First-principles data

[PET-MAD, in a cluster expansion on structures that the potential relaxed and DFT didn't] rhombohedral Ti₅CN₄ (R-3m, no. 166), pair: C N: cluster-expansion antisite content at 1000 K based on a machine-learning force field = 80 %, cluster-expansion ordering energy based on a machine-learned interatomic potential = -4 meV atom⁻¹
[PET-MAD, in a cluster expansion on structures that the potential relaxed and DFT didn't] Ca2GaSn (Amm2), pair: Ga Sn: cluster-expansion antisite content at 1000 K based on a machine-learning force field = 50 %, cluster-expansion ordering energy based on a machine-learned interatomic potential = 9 meV atom⁻¹
[PET-OMat, in a cluster expansion on structures that the potential relaxed and DFT didn't] rhombohedral Tb₂Fe₃Al (R-3m, no. 166), pair: Al Fe: cluster-expansion antisite content at 1000 K based on a machine-learning force field = 75 %, cluster-expansion ordering energy based on a machine-learned interatomic potential = 5 meV atom⁻¹
[PET-MAD, in a cluster expansion on structures that the potential relaxed and DFT didn't] triclinic Hf₇ZrO₁₆ (P1, no. 1), pair: Hf Zr: cluster-expansion antisite content at 1000 K based on a machine-learning force field = 87.5 %, cluster-expansion ordering energy based on a machine-learned interatomic potential = 0.0 meV atom⁻¹
[PET-MAD, in a cluster expansion on structures that the potential relaxed and DFT didn't] tetragonal CdZnGe₂P₄ (I-4, no. 82), pair: Cd Zn: cluster-expansion antisite content at 1000 K based on a machine-learning force field = 50 %, cluster-expansion ordering energy based on a machine-learned interatomic potential = -2 meV atom⁻¹